Task: estimate the LAK ΔSCF on r2SCAN geometries result for a Ga atom (neighbours O at 1.83, 1.87 and 1.91 Å; H at 1.65 Å; nearest metal Zn at 2.89 Å; 1.65 Å from the defect) at an O vacancy holding one H (charge -1; as H on metal; the missing O was bonded to 2 Ga and 1 Zn; nearest metals Ga at 1.4 Å, Zn at 1.8 Å, Ga at 2.2 Å, Ga at 3.1 Å and Ga at 3.2 Å) in a-Ga-Zn-O (cation ratio Ga:Zn = 2:1) (remark: not checked against measurements; a learned potential made the glass; metals trap two of the electrons; without the cell's charged background, about 0.2 eV higher per unit of positive charge).
Answer: core-electron binding energy shift ΔCEBE of Ga 2p from the Ga mean in the defect-free film 0.50 eV